With DFT-PBEsol, we obtain for LiPd2Cu9 (space group P-3m1) a bulk modulus of 152 GPa. Calculations on lithium hexafluoroniobate (space group Fm-3m) with SevenNet-l3i5+D3(BJ) (machine-learned potential) yield a bulk modulus of 33 GPa. Calculations on SrMg2In (space group F-43m) with DFT-PBEsol yield a bulk modulus of 34 GPa. With DFT-HSE06, we obtain for MgZrIrAl (space group F-43m) a bulk modulus of 155 GPa. Calculations on Al3VO4Cl4 (space group Fmm2) with HSE06+D3(BJ) yield a bulk modulus of 54 GPa. With rVV10, we obtain for Sn2PtS6 (space group P-3m1) a bulk modulus of 42 GPa. Calculations on Ir2PdIn2Ga (space group I4mm) with DFT-PBEsol yield a bulk modulus of 183 GPa. Calculations on Sr2WO5 (space group C2/c) with DFT-PBEsol yield a bulk modulus of 80 GPa. Calculations on RbK2LaBr6 (space group R3) with MACE-MPA-0+D3(BJ) (machine-learned potential) yield a bulk modulus of 12 GPa. With DFT-PBEsol, we obtain for TaGa2Al (space group I4/mmm) a bulk modulus of 139 GPa. Calculations on ZnYPd2 (space group P4/mmm) with PET-OMat-S (machine-learned potential) yield a bulk modulus of 101 GPa. With DFT-r2SCAN, we obtain for AgAlSiO4 (space group I-4) a bulk modulus of 82 GPa.